Computed values

ZnAgAu2 (P4mm, tetragonal) / DFT (LDA) / calculated band gap: 0.0 eV
ZrNi2Si2 (I4/mmm) / AM05 / calculated band gap: 0.0 eV
AlRhMo (I4mm, tetragonal) / HSEsol / calculated band gap: 0.0 eV
K2RbLiOI2 (I4mm, tetragonal) / DFT-HSE06 / calculated band gap: 3.0 eV
Au4LiY (R3m, rhombohedral), on the lattice of YPdAu4 / HSEsol / calculated band gap: 0.0 eV
CaBi2HfO6 (R3), at 6 GPa / WC / calculated band gap: 3.1 eV
Ga2AlNAs2 (I-4m2), at 2.5 GPa / DFT-HSE06 / calculated band gap: 0.8 eV
AlGaIn2N4 (P3m1, trigonal) / DFT-HSE06 / calculated band gap: 1.5 eV